First-principles data

LaGa3SnS7 (#14) by r2SCAN -> electrons per atom (filled shells, Sn 5s) 1.9, band centre from the valence band top (filled shells, Sn 5s) -4.74 eV, electrons per atom (filled shells, Sn 5p) 1.6, electrons per atom (filled shells, S 3p) 4.7, band centre from the valence band top (filled shells, S 3p) -2.45 eV
C12H10CuN2O6 (#9) by r2SCAN+rVV10 -> electrons per atom (filled shells, C 2p) 2.5, band centre from the valence band top (filled shells, C 2p) -5.52 eV, electrons per atom (filled shells, O 2p) 4.6, band centre from the valence band top (filled shells, O 2p) -4.72 eV
AcOs2Si2 (#139) by r2SCAN -> electrons per atom (filled shells, Ac 6d) 2.2, band centre from the Fermi level (filled shells, Ac 6d) -3.33 eV, electrons per atom (filled shells, Ac 5f) 0.5, band centre from the Fermi level (filled shells, Ac 5f) -3.36 eV, electrons per atom (filled shells, Os 5d) 7.2, band centre from the Fermi level (filled shells, Os 5d) -2.63 eV
Pr2TiO5 (Pnma) by r2SCAN -> electrons per atom (filled shells, Pr 5d) 1.2, band centre from the valence band top (filled shells, Pr 5d) -2.23 eV, electrons per atom (filled shells, Ti 3d) 2.0, band centre from the valence band top (filled shells, Ti 3d) -2.79 eV, electrons per atom (filled shells, O 2p) 4.9, band centre from the valence band top (filled shells, O 2p) -1.76 eV
lanthanum scandate (#140) by r2SCAN -> electrons per atom (filled shells, La 5d) 1.1, band centre from the valence band top (filled shells, La 5d) -2.29 eV, electrons per atom (filled shells, La 4f) 0.2, band centre from the valence band top (filled shells, La 4f) -1.36 eV, electrons per atom (filled shells, Sc 3d) 1.2, band centre from the valence band top (filled shells, Sc 3d) -2.35 eV
La2Pt3AuZn4 (#115) by r2SCAN -> electrons per atom (filled shells, La 5d) 2.3, band centre from the Fermi level (filled shells, La 5d) -2.82 eV, electrons per atom (filled shells, La 4f) 0.2, band centre from the Fermi level (filled shells, La 4f) -2.19 eV, electrons per atom (filled shells, Pt 5d) 9.2, band centre from the Fermi level (filled shells, Pt 5d) -3.30 eV
Y4SbAsTe2 (#10) by r2SCAN+rVV10 -> electrons per atom (filled shells, Y 4d) 2.1, electrons per atom (filled shells, Sb 5s) 1.5, band centre from the Fermi level (filled shells, Sb 5s) -10.03 eV, electrons per atom (filled shells, Sb 5p) 3.9, band centre from the Fermi level (filled shells, Sb 5p) -3.07 eV, electrons per atom (filled shells, As 4s) 1.5
EuCo9Si2 (#141) by r2SCAN -> electrons per atom (filled shells, Si 3p) 3.1, band centre from the Fermi level (filled shells, Si 3p) -4.78 eV
Cu2NiGeTe4 (I-42m) by r2SCAN+rVV10 -> electrons per atom (filled shells, Cu 3d) 9.8, band centre from the Fermi level (filled shells, Cu 3d) -2.75 eV, electrons per atom (filled shells, Ni 3d) 8.9, band centre from the Fermi level (filled shells, Ni 3d) -1.79 eV, electrons per atom (filled shells, Ge 4s) 1.5, band centre from the Fermi level (filled shells, Ge 4s) -9.21 eV
Cs2SrGeCl6 (#225) by r2SCAN+rVV10 -> electrons per atom (filled shells, Cs 5p) 6.0, band centre from the valence band top (filled shells, Cs 5p) -7.34 eV, electrons per atom (filled shells, Ge 4s) 2.0, band centre from the valence band top (filled shells, Ge 4s) -5.36 eV, electrons per atom (filled shells, Ge 4p) 1.5, electrons per atom (filled shells, Cl 3p) 5.7
NaSrMg2F7 (#74) by r2SCAN -> electrons per atom (filled shells, F 2p) 5.8, band centre from the valence band top (filled shells, F 2p) -1.42 eV
TiSnF6 (#15) by r2SCAN -> electrons per atom (filled shells, Ti 3d) 1.7, band centre from the valence band top (filled shells, Ti 3d) -4.73 eV, electrons per atom (filled shells, Sn 5s) 1.8, band centre from the valence band top (filled shells, Sn 5s) -2.47 eV, electrons per atom (filled shells, Sn 5p) 0.7, band centre from the valence band top (filled shells, Sn 5p) -3.80 eV